When Ti2Si3 (Fdd2) is calculated with r²SCAN, the electron-phonon coupling constant λ is 0.571 and the conduction-electron mean free path at 300 K is 3.533 nm. When BaCu2Si (Pmmn) (using the BaNi2Si cell parameters) is calculated with PBEsol, the electron-phonon coupling constant λ is 0.453 and the conduction-electron mean free path at 300 K is 6.207 nm. When beta-Ta2H is calculated with PBEsol, the electron-phonon coupling constant λ is 0.379 and the conduction-electron mean free path at 300 K is 9.133 nm. When TiGe (Pnma) (using the TiSi cell parameters) is calculated with PBEsol (remark: doubtful), the electron-phonon coupling constant λ is 0.089 and the conduction-electron mean free path at 300 K is 19.96 nm. We ran r²SCAN on Hf2Ru6B (Fm-3m) (using the Nb2Ru6B cell parameters) and found that its electron-phonon coupling constant λ is 0.860 and its conduction-electron mean free path at 300 K is 3.544 nm. When ZrHfRu2 (Fm-3m) is calculated with r²SCAN, the electron-phonon coupling constant λ is 0.133 and the conduction-electron mean free path at 300 K is 38.59 nm. We ran r²SCAN on NbTaW4 (Cmmm) and found that its electron-phonon coupling constant λ is 0.162 and its conduction-electron mean free path at 300 K is 26.57 nm. We ran r²SCAN on W3TiC4 (Cmm2) and found that its electron-phonon coupling constant λ is 0.690 and its conduction-electron mean free path at 300 K is 2.696 nm. When Ca2Au3Ga (Cm) is calculated with r²SCAN, the electron-phonon coupling constant λ is 0.460 and the conduction-electron mean free path at 300 K is 5.838 nm. When PtNi3Al4 (Im-3m) is calculated with r²SCAN, the electron-phonon coupling constant λ is 0.387 and the conduction-electron mean free path at 300 K is 12.54 nm. When VSe (Pnma) is calculated with r²SCAN (remark: doubtful), the electron-phonon coupling constant λ is 0.263 and the conduction-electron mean free path at 300 K is 4.857 nm. When Sc3S4 (I4/mmm) ((100) biaxial strain, ε = -1.6%) is calculated with r²SCAN, the electron-phonon coupling constant λ is 0.248 and the conduction-electron mean free path at 300 K is 10.09 nm. When W3Zn (Pm-3n) (on the lattice of Nb3Zn) is calculated with PBEsol, the electron-phonon coupling constant λ is 0.643 and the conduction-electron mean free path at 300 K is 2.954 nm. Measurements on Pt (Fm-3m) find an electron–phonon coupling constant of 0.6 (empirical, from tunnelling, Tc and specific heat). We ran r²SCAN on Pt (Fm-3m) and found that its electron-phonon coupling constant λ is 0.680 and its conduction-electron mean free path at 300 K is 5.098 nm. We ran r²SCAN on TiNiCuAl (F-43m) and found that its electron-phonon coupling constant λ is 0.301 and its conduction-electron mean free path at 300 K is 5.282 nm. We ran r²SCAN on orthorhombic NiGe (Pnma) (-3% uniaxial strain along [010]) and found that its electron-phonon coupling constant λ is 0.250 and its conduction-electron mean free path at 300 K is 11.58 nm.